formula, space group, theory, optical anisotropy Δn (230 nm), index of refraction n for 230 nm light, calculated absorption onset offset E_onset − Eg [eV]
As8O11, No. 1, "an independent-particle absorption spectrum (r2SCAN, shifted to G0W0's gap)", 0.189, 2.27, 0.03